Computed values

Compound  Case  Theory  Remark  Onset of the O K-edge absorption (where the cross-section reaches 0.25 Mb) [eV]  Centroid of the O K-edge absorption (over 528 to 548 eV) [eV]  Peak energy of the O K-edge absorption (1st of 3 peaks) [eV]  Peak energy of the O K-edge absorption (2nd of 3 peaks) [eV]  Peak energy of the O K-edge absorption (3rd of 3 peaks) [eV]
amorphous Ga-Zn mixed oxide with a molar Ga-to-Zn ratio of 1:2  O atom (neighbours Ga at 1.83 Å (which has 4 O), Zn at 1.88 Å (4 O), Zn at 1.92 Å (4 O); 3.75 Å from the defect) at an O vacancy (charge +2; the missing O was bonded to 1 Ga and 2 Zn; nearest metals Zn at 2.4 Å, Ga at 2.4 Å, Zn at 3.0 Å, Zn at 3.2 Å and Zn at 3.5 Å), spectral broadening 1 eV, measured ZnO peak used as the energy calibration standard  r2SCAN with a full core hole  such values missed their lab check; a learned potential made the glass  532.08  538.74  536.6  539.1  544.8